Calculated properties

Si3N4 on Si(001), Si atom (bonded to 4 N at 1.67 to 1.76 Å; 2.2 Å from the defect's centre; 1.7 Å into the amorphous Si3N4 from the interface) at an N dangling bond (backed by two Si) with added F (charge 0; at the interface) in a stack
functional: PBEsol ΔSCF on HSE06 geometries
remark: atoms' shifts narrowly missed their lab check; one small model of the interface; the frozen core made Si's shifts 12% too large in test molecules; includes this model's interface dipole
Si 2p core-level binding-energy shift ΔEB from the average peak position inside the pristine silicon: 2.53 eV
initial-state Si 2p CLS vs. the mean line of the defect-free Si interior: 1.34 eV
final-state contribution to the Si 2p core-level shift relative to the mean line inside defect-free Si: 1.19 eV

SiO2 on Si(001) under 1.5% biaxial tension, Si atom (bonded to 3 O at 1.64 to 1.65 Å and 1 Si at 2.43 Å; 1.3 Å into the amorphous SiO2 from the interface) in a stack
functional: PBEsol ΔSCF on HSE06 geometries
remark: atoms' shifts narrowly missed their lab check; one small model of the interface; the frozen core made Si's shifts 12% too large in test molecules; includes this model's interface dipole
ΔBE(Si 2p) vs. the mean in the Si interior: 2.85 eV
initial-state shift ΔEB of the Si 2p level relative to its mean in the interior of the silicon: 1.65 eV
screening contribution to the Si 2p binding energy shift relative to the average in the interior of the Si layer: 1.20 eV

Si0.75Ge0.25(110)/SiO2 heterostructure with the Si0.75Ge0.25 epitaxially strained to Si, Si atom (bonded to 3 Si at 2.34 to 2.38 Å; 2.3 Å from the defect's centre; 2.5 Å into the Si0.75Ge0.25 from the interface) at a Si vacancy (charge -1; spin moment 1 μB; 4.5 Å into the Si0.75Ge0.25 from the interface) in a stack
functional: r2SCAN ΔSCF on HSE06 geometries
remark: atoms' shifts narrowly missed their lab check; one small model of the interface; the mean of any spin-split line; the frozen core made Si's shifts 12% too large in test molecules
Si 2p chemical shift relative to the same atom in the absence of the defect: -1.38 eV

Hf0.5Zr0.5O2/SiO2 bilayer on (001) silicon, Si atom (bonded to 4 O at 1.60 to 1.68 Å; 2.6 Å into the amorphous SiO2 from the SiO2/Hf0.5Zr0.5O2 interface nearest the channel's lower face) in a stack
functional: r2SCAN ΔSCF on HSE06 geometries
remark: atoms' shifts narrowly missed their lab check; one small model of the interface; the frozen core made Si's shifts 12% too large in test molecules; includes this model's interface dipole
ΔBE(Si 2p) vs. the mean in the Si interior: 4.70 eV